[PBEsol (partly with r2SCAN force constants) + T-matrix and Boltzmann transport] 4H-silicon carbide in P63mc, Sc(C) defect, 4H polytype, hexagonal (h) C site, charge +1, Sc relaxed off the site, like an interstitial beside a vacancy, no free-carrier scattering, 1e20 defects/cm³, 300 K, relaxation-time approximation (remark: the same calculation in r2SCAN missed its lab check on dopants that give free carriers; the defect's scattering is probably a little low; from a small supercell, whose images affect the defect strongly): ν at 50% cumulative κL = 2.4 THz, MFP at the 50% point of the phonon thermal conductivity accumulation function = 1700 nm
[r2SCAN + T-matrix and Boltzmann transport] C in Fd-3m, Na on C's site, neutral, 3 unpaired electrons, 1e20 defects/cm³, 300 K, relaxation-time approximation (remark: this method missed its lab check; leaves out scattering by the defect's spin or reorientation; rough, as a distortion around the defect is nearly unstable): ν at 50% cumulative κL = 11 THz, MFP at the 50% point of the phonon thermal conductivity accumulation function = 230 nm
[r2SCAN + T-matrix and Boltzmann transport] ZnInGaO4 in R3m, Au on Zn's site, ordered model, charge +1, no free-carrier scattering, 1e20 defects/cm³, 300 K, relaxation-time approximation (remark: this method missed its lab check on dopants that give free carriers; the defect's scattering is probably a little low; the real, disordered material conducts heat much less well): ν at 50% cumulative κL = 1.3 THz, MFP at the 50% point of the phonon thermal conductivity accumulation function = 250 nm
[HSE06 (partly with r2SCAN force constants) + T-matrix and Boltzmann transport] MgO in Fm-3m, N on O's site, charge -1, no free-carrier scattering, 1e20 defects/cm³, 300 K, relaxation-time approximation (remark: the same calculation in r2SCAN missed its lab check on dopants that give free carriers; the defect's scattering is probably a little low): ν at 50% cumulative κL = 6.2 THz, MFP at the 50% point of the phonon thermal conductivity accumulation function = 43 nm
[r2SCAN + T-matrix and Boltzmann transport] indium phosphide, As(In) defect, neutral, 1e20 defects/cm³, 300 K, relaxation-time approximation (remark: this method missed its lab check): ν at 50% cumulative κL = 1.3 THz, MFP at the 50% point of the phonon thermal conductivity accumulation function = 120 nm
[HSE06 (partly with r2SCAN force constants) + T-matrix and Boltzmann transport] bixbyite indium oxide in Ia-3, H(O) defect, charge +1, no free-carrier scattering, 1e20 defects/cm³, 300 K, relaxation-time approximation (remark: the same calculation in r2SCAN missed its lab check on dopants that give free carriers; the defect's scattering is probably a little low; rough, as an atom is too loosely held to be harmonic): ν at 50% cumulative κL = 1.2 THz, MFP at the 50% point of the phonon thermal conductivity accumulation function = 140 nm